Y4RuCl4 (C2/c, monoclinic) by r2SCAN+rVV10 -> energy spacing of the two uppermost valence bands 0.02 eV
Tl2TeAt4 (I4/mmm, tetragonal) by r2SCAN+rVV10 -> energy spacing of the two uppermost valence bands 0.58 eV
CsK5I6 (C2/m) by r2SCAN+rVV10 -> energy spacing of the two uppermost valence bands 0.00 eV
CsCl-type RbBr (Pm-3m) by r2SCAN+rVV10 -> energy spacing of the two uppermost valence bands 0.72 eV
K3AgF4 (I4/mmm) by DFT (r2SCAN) -> energy spacing of the two uppermost valence bands 0.05 eV
SrYCuTe3 (P21/m, monoclinic) by r2SCAN+rVV10 -> energy spacing of the two uppermost valence bands 0.14 eV
Cs2LiInCl6 (R-3m, rhombohedral) by r2SCAN+rVV10 -> energy spacing of the two uppermost valence bands 0.01 eV
CrB2O6 (Ibam) by DFT (r2SCAN) -> energy spacing of the two uppermost valence bands 0.07 eV
C8H7ClN2 (C2/c, monoclinic) by r2SCAN+rVV10 -> energy spacing of the two uppermost valence bands 0.00 eV
Cs4HfTe4 (I-42m, tetragonal) by r2SCAN+rVV10 -> energy spacing of the two uppermost valence bands 0.00 eV
Ba2LaAlSe5 (Cmc21) by r2SCAN+rVV10 -> energy spacing of the two uppermost valence bands 0.00 eV
Sr3LaAs3 (P213, cubic) by r2SCAN+rVV10 -> energy spacing of the two uppermost valence bands 0.00 eV
LiCaGaP2 (C2/m, monoclinic) by DFT (r2SCAN) -> energy spacing of the two uppermost valence bands 0.11 eV
C16H16ClNO2 (P-1) by r2SCAN+rVV10 -> energy spacing of the two uppermost valence bands 0.06 eV
CsNaPtCl6 (P312, trigonal) by r2SCAN+rVV10 -> energy spacing of the two uppermost valence bands 0.01 eV
Hg3ZrS2F6 (P-3m1) by DFT (r2SCAN) -> energy spacing of the two uppermost valence bands 0.08 eV
C10H14Cl2F5N3Ti (C2/c, monoclinic) by r2SCAN+rVV10 -> energy spacing of the two uppermost valence bands 0.55 eV
FrPdIO6 (P312) by DFT (r2SCAN) -> energy spacing of the two uppermost valence bands 0.22 eV
RbKSiSeS2 (C2/m, monoclinic) by r2SCAN+rVV10 -> energy spacing of the two uppermost valence bands 0.12 eV
PrSi2P6 (Cmc21, orthorhombic) by DFT (r2SCAN) -> energy spacing of the two uppermost valence bands 0.16 eV
HgThV2O8 (I-4m2) by DFT (r2SCAN) -> energy spacing of the two uppermost valence bands 0.03 eV
K2Pb3(CO3)3F2 (P63/mmc, hexagonal) by r2SCAN+rVV10 -> energy spacing of the two uppermost valence bands 0.00 eV
RbKSiSe3 (C2/m, monoclinic) by r2SCAN+rVV10 -> energy spacing of the two uppermost valence bands 0.03 eV
Ta2Sb2S7 (Imm2, orthorhombic) by r2SCAN+rVV10 -> energy spacing of the two uppermost valence bands 1.05 eV
MgRh2O4 (Pnma, orthorhombic) by DFT (r2SCAN) -> energy spacing of the two uppermost valence bands 0.00 eV
Cd2ZnAsI3 (Pm, monoclinic) by r2SCAN+rVV10 -> energy spacing of the two uppermost valence bands 0.31 eV
AsOF (Cc) by r2SCAN+rVV10 -> energy spacing of the two uppermost valence bands 0.76 eV
LiTaO3 (R3m) by DFT (r2SCAN) -> energy spacing of the two uppermost valence bands 0.19 eV
C12H15ClN2OS (P-1, triclinic) by r2SCAN+rVV10 -> energy spacing of the two uppermost valence bands 0.10 eV
Suzuki-type Na6CdCl8 by DFT (r2SCAN) -> energy spacing of the two uppermost valence bands 0.00 eV
Cs2Ba2(CO3)3 (I213) by DFT (r2SCAN) -> energy spacing of the two uppermost valence bands 0.00 eV
C3H4Cl2N4O4 (Cc) by r2SCAN+rVV10 -> energy spacing of the two uppermost valence bands 0.00 eV